Q: What does vdW-DF2 give for lead(II) sulfide (PbS) [P63mc]?
A: The energy relative to the Cmcm structure is -0.89 meV/atom.

Task: estimate the PBE result for ordered Ta0.5Nb0.5N [P-6].
Answer: density of states within about 0.4 eV of the Fermi level 0.123 states/eV per atom

Q: What does PBE give for a sheet of BN?
A: The electron affinity is 1.18 eV.

Task: estimate the PBE+U result for mercury vanadium oxide (Hg3V5O14) [P31m].
Answer: lattice constant a 8.809 Å and lattice constant c 5.099 Å

Task: estimate the PBEsol result for C [Fd-3m].
Answer: hole mass (harmonic mean over directions) 0.341 m_e
As measured, it has a hole mass of 0.75 m_e (diamond, 298 K).

Task: estimate the HSE06@PBE result for Zn3S2Se [P3m1].
Answer: computed band gap 2.56 eV

Q: What does r2SCAN+D3(BJ) give for ordered Sr0.5Ba0.5TiO3 [P4/mmm] (+2% biaxial strain in the (001) plane, other dimensions held) (remark: doubtful)?
A: The hole mass (harmonic mean over directions) is 1.223 m_e.

Q: What does HSE06@PBE give for ordered Sn0.2Si0.8C [Imm2] (-0.5% biaxial strain in the (001) plane)?
A: The computed band gap is 1.66 eV.

Task: estimate the PBE result for scandium aluminum nitride (Sc5AlN6) [C2/m].
Answer: volume 11.1 Å³ per atom

Q: What does PBE give for matlockite (PbFCl) [P4/nmm] (+3% biaxial strain in the (001) plane)?
A: The lattice constant a is 4.268 Å, the lattice constant c is 7.077 Å, the density is 6.742 g/cm³, the mean distance to the nearest neighbour is 2.766 Å, the shortest distance from F to its first shell of neighbours is 2.583 Å and the longest distance from F to its first shell of neighbours is 2.583 Å.
Experimentally, unstrained PbFCl (matlockite, P4/nmm) has a density of 7.05 g/cm³. Experimentally, unstrained PbFCl (matlockite, P4/nmm) has a = 4.11, c = 7.233 Å.

Q: What does r²SCAN give for MoSiC2 [P3m1] (-0.75% biaxial strain in the (0001) plane)?
A: The density of states within about 0.2 eV of the Fermi level is 0.429 states/eV per atom, the energy relative to the unstrained cell is 1.743 meV/atom and the mean in-plane stress, positive in tension is -3.204 GPa.

Q: What does PET-OMat-S (machine-learned potential) give for aluminum gallium nitride (AlGa2N3) [P3m1]?
A: The formation energy is -0.82 eV per atom.